Calculated properties

| Compound | Symmetry | System | Theory | Remark | (+3/+2) defect level above the top of the valence band [eV] | (+3/+2) defect level below the bottom of the conduction band [eV] |
|---|---|---|---|---|---|---|
| cubic Sc2O3 | Ia-3 | C on O's site | r2SCAN with HSE06 band edges | a charge may not be stable; the host's gap may be too narrow | 2.52 | 3.18 |